First-principles data

pristine Mo(110) after an uptake of 4.8 Cl atoms nm⁻², recoil ejection of MoCl from the surface, outward normal recoil on the MoCl moiety as a whole, bridging ligands shared with neighbours included, surface coordination 10 Mo-Mo/1 Mo-Cl/2 Cl-Mo, Mo 1.82 Å down from the highest atom, 0.84 nm² surface cell, 0 K
functional: r²SCAN
pre-recoil average Bader net charge of the chlorine atoms bonded to it: -0.60 e
pre-recoil average Bader net charge of the molybdenum atoms bonded to it: 0.11 e